When Zn incorporated on the Li sublattice (site 1 of 2) in Li2TaNbO6 in R3 (on 1 of 8 sublattice sites) is calculated with PBE, the ΔE_sub is 3.10 eV. We ran PBE on Mn incorporated on the Sc sublattice in ScCd3 in P63/mmc (on 1 of 6 sublattice sites) (remark: doubtful: it includes the strain energy of another functional's geometry) and found that its ΔE_sub is 1.73 eV. We ran r²SCAN on LiGaAsI(11-20) in R3m (10.4 Å thin film) and found that its IP is 5.22 eV. When Sc5GaN6 in P2/m is calculated with PET-OMAD-S (machine-learned potential), the volume per atom is 10.9 Å3/atom. We ran HSE06+D3(BJ) on LaSO(1 1 0) in Cmce (5.4 Å thin film) and found that its CBM depth below vacuum is 1.45 eV. When ZrNb2 in P-6m2 is calculated with LDA, the theoretical VBM–CBM gap is 0.00 eV. When NaLi3Ta4O12 in R32 is calculated with r²SCAN (remark: doubtful: the cell and its end members may not have kept one structure), the LiTaO3–NaTaO3 mixing energy (R-3c endmembers as reference) is 11.61 meV/atom. We ran PBEsol on Fe2Co2PtNi in Amm2 and found that its formation enthalpy is -0.06 eV per atom. We ran PBE on CaLaSn in P63/mmc and found that its DOS near EF (about ±0.4 eV) is 0.759 states/eV per atom. When a sheet of δ-GaSe in P63mc (1 layer) is calculated with revPBE+D3(BJ), the harmonic average of the effective mass of holes over crystal directions is 3.137 m_e. We ran r²SCAN on Hf2SnGeO8 in Immm (remark: doubtful: it includes the strain energy of another functional's geometry) and found that its HfGeO4–HfSnO4 mixing energy (Cmmm endmembers as reference) is 5.123 meV/atom. When the (100) surface of NbAs2 in C2/m (4.1 Å film) is calculated with PBE, the surface energy per unit area is 1.01 J m⁻². We ran r²SCAN on ZnHg8S3Te6 in P31m and found that its volume per atom is 31.5 Å3/atom. When Si incorporated on the Al sublattice in B2 IrAl in Pm-3m (on 1 of 16 sublattice sites) is calculated with LAK (remark: doubtful), the DOS near EF (about ±0.4 eV) is 0.302 states/eV per atom. We ran revPBE on γ-SnF2 and found that its theoretical maximum gap around the Fermi energy is 3.281 eV and its theoretical HOMO-LUMO energy gap ΔEHL is 3.281 eV. We ran PBEsol+D3 on a sheet of As2Se3 in P21/c (1 layer) and found that its IP is 5.32 eV. We ran r²SCAN on ZnSiO3 in R3c and found that its theoretical VBM–CBM gap is 4.53 eV. We ran PW91 on VSe(11-20) in P63/mmc (3.6 Å thin film) (remark: not the ground state) and found that its DOS near EF (about ±0.4 eV) is 1.134 states/eV per atom, its spin polarisation in the vicinity of the Fermi level is 41.80 % and its maximum local spin moment is 1.827 μB. When NaLiY2Se4(0 1 0) in C2/m (4.1 Å thin film) is calculated with PBEsol, the mean NN distance is 2.639 Å, the separation of the film's two opposite outermost atomic planes is 2.800 Å and the shortest nearest-neighbor distance is 2.536 Å. When CuPt-ordered InGaSb2(11-20) in R3m (6.8 Å thin film) is calculated with HSE06, the CBM depth below vacuum is 4.34 eV. We ran vdW-DF-C09 on S incorporated on the N sublattice (site 5 of 8) in GeSi2N4 in Pm (on 1 of 16 sublattice sites) and found that its cell spin magnetic moment is 0.976 μB and its maximum local spin moment is 0.339 μB. When Rb4PtPdC4 in P-3m1 is calculated with revPBE, the theoretical VBM–CBM gap is 1.49 eV. When a neutral Cs-site vacancy (12-fold site) in Cs2Tl2Cl3F3 in R3m (supercell size: 30 atoms) is calculated with HSEsol, the theoretical HOMO-LUMO energy gap ΔEHL is 0.000 eV. When TaN(10-10) in P-62m (6.0 Å thin film) is calculated with PBEsol, the DOS near EF (about ±0.2 eV) is 0.544 states/eV per atom.